First-principles data

Ti8Ru3Pd (space group P4/mmm), neutral Ru vacancy (site 2 of 2), 48-atom cell, from the pure elements | rVV10 (remark: doubtful: it includes the strain energy of another functional's geometry) | formation energy E_f 2.7 eV
ordered In0.625Al0.375P0.375As0.625 (space group Pm, monoclinic), neutral P-site vacancy (V_{P}) (next to 1 Al and 3 In), 32-atom host supercell, chemical potentials taken from the elemental phases | PET-OMat-S+D3(BJ) (machine-learned potential) | formation energy E_f 2.3 eV
CaPd2Ag4 (space group I4/mmm, tetragonal), neutral Ag interstitial (Ag_{i}), 28-atom host supercell, chemical potentials taken from the elemental phases | PET-MAD-S 1.6 (machine-learned potential) | formation energy E_f 2.4 eV
Mg7Ga4 (space group P-6m2, hexagonal), neutral Ga-site vacancy (V_{Ga}) (10-fold site), in the magnesium-rich limit, using a cell of 33 atoms | DFT-HSE06 (remark: doubtful: it includes the strain energy of another functional's geometry) | formation energy E_f 0.6 eV
Zr2Mo3Si4 (space group P21/c, monoclinic), neutral Mo antisite on the Zr site (Mo_{Zr}), 36-atom host supercell, chemical potentials taken from the elemental phases | DFT-HSE06 (remark: doubtful: it includes the strain energy of another functional's geometry) | formation energy E_f 2.6 eV
cubic perovskite CsVF3, neutral H interstitial (H_{i}), 30-atom host supercell, chemical potentials taken from the elemental phases | DFT-PBEsol | formation energy E_f 1.7 eV
LaPtCu4 (space group F-43m, cubic), neutral La-site vacancy (V_{La}), 24-atom host supercell, chemical potentials taken from the elemental phases | PET-OMat-S (machine-learned potential) | formation energy E_f 3.5 eV
BaAuIn3 (space group I4mm, tetragonal), neutral In-site vacancy (V_{In}) (5-fold site), 25-atom host supercell, chemical potentials taken from the elemental phases | DFT-r2SCAN | formation energy E_f 1.4 eV
V9W4 (space group R-3m, rhombohedral), neutral W-site vacancy (v_{W}) (15-fold site), in the vanadium-rich limit, using a cell of 52 atoms | r2SCAN+SOC (remark: doubtful: it includes the strain energy of another functional's geometry) | formation energy E_f 5.0 eV
ordered ZnS0.125Se0.875 (space group P1, triclinic), neutral Se interstitial (Se_{i}), 32-atom host supercell, chemical potentials taken from the elemental phases | DFT-PBEsol | formation energy E_f 2.2 eV
ordered Ga2Se1.5Te1.5 (space group Cm, monoclinic), neutral Se antisite on the Te site (Se_{Te}) (site 2 of 3), 30-atom host supercell, chemical potentials taken from the elemental phases | DFT (LDA) (remark: doubtful: it includes the strain energy of another functional's geometry) | formation energy E_f -0.3 eV
ordered Mg0.125Cd0.5Zn0.375S (space group Pm, monoclinic), neutral S-site vacancy (V_{S}) (site 5 of 8), 32-atom host supercell, chemical potentials taken from the elemental phases | DFT-HSE06 (remark: doubtful: it includes the strain energy of another functional's geometry) | formation energy E_f 2.7 eV
Ag5InF8 (space group I-4, tetragonal), neutral Ag-site vacancy (V_{Ag}) (4-fold site), 28-atom host supercell, chemical potentials taken from the elemental phases | SevenNet-0 (machine-learned potential) | formation energy E_f 0.7 eV
Fe5Co3B4 (space group Cm, monoclinic), neutral B-site vacancy (V_{B}) (next to 2 B, 1 Co and 7 Fe), 36-atom host supercell, chemical potentials taken from the elemental phases | DFT-PBEsol | formation energy E_f 1.7 eV
TaWMo2S8 (space group Pm, monoclinic), neutral Mo antisite on the S site (Mo_{S}) (site 5 of 8), 24-atom host supercell, chemical potentials taken from the elemental phases | r2SCAN+SOC (remark: doubtful: it includes the strain energy of another functional's geometry) | formation energy E_f 4.5 eV
Sr3Pd8Au (space group C2/m, monoclinic), neutral Pd-site vacancy (V_{Pd}) (6-fold site), 36-atom host supercell, chemical potentials taken from the elemental phases | DFT-HSE06 (remark: doubtful: it includes the strain energy of another functional's geometry) | formation energy E_f 0.9 eV